an In0.375Ga0.625P/Ge heterostructure on a (110) Ge substrate was studied in HSE06+SOC (remark: this method failed a lab check: barrier for electrons), where its conduction band lineup (Ge measured from In0.375Ga0.625P) equals -0.249 eV.